{"compound": "MnFe2Co", "space_group": "R-3m", "method": "HSE06", "near-Fermi-level density of states (DOS, window half-width ≈ 0.2 eV) [states/eV per atom]": 0.374, "spin polarization near the Fermi level [%]": -38.45, "largest atomic spin magnetic moment [μB]": 3.962}
{"compound": "BaLaNO", "space_group": "R3m", "system": "+1.5% biaxial strain in the (10-10) plane", "method": "HSE06", "atomic volume [Å^3/atom]": 20}